{"formula": "O-site N in amorphous In-Zn mixed oxide ([In]:[Zn] = 1:1)", "case": "charge -1, as a nitride ion, with N bonded to Zn at 1.88 Å, Zn at 1.93 Å, Zn at 1.96 Å, In at 2.13 Å", "xc": "r2SCAN", "remark": "a learned potential made the glass; in a larger cell the conduction band may take its electrons", "highest local vibrational mode frequency of the defect (harmonic, frozen host) [cm⁻¹]": 707, "net charge on that N (Bader partitioning) [e]": -1.47}
{"formula": "H2O impurity (one molecule, intact or as two OH) in amorphous 2:1:3 In-Ga-Zn oxide", "case": "charge 0, as two hydroxyls, with O bonded to Zn at 2.16 Å, In at 2.19 Å, Zn at 2.29 Å, and O bonded to Zn at 2.02 Å, Zn at 2.16 Å, In at 2.16 Å", "xc": "r2SCAN", "remark": "a learned potential made the glass", "highest local vibrational mode frequency of the defect (harmonic, frozen host) [cm⁻¹]": 3473, "avg. Bader charge per atom of that O [e]": -1.27}